Tb3Si2O6Cl5 in C2/m
functional: DFT (r2SCAN)
electron density of states mass: 2.9 m_e
effective density of conduction states at 300 K: 1.3e+20 per cm³
distance to the next conduction band: 0.24 eV
hole mass: 5.2 m_e
hole density of states mass: 5.6 m_e
effective density of valence states at 300 K: 3.3e+20 per cm³

Ag2CdSiTe2Se2 in C2
functional: r2SCAN+rVV10
electron density of states mass: 0.12 m_e
effective density of conduction states at 300 K: 1e+18 per cm³
distance to the next conduction band: 1.26 eV
hole mass: 0.86 m_e
hole density of states mass: 2.4 m_e
effective density of valence states at 300 K: 9.5e+19 per cm³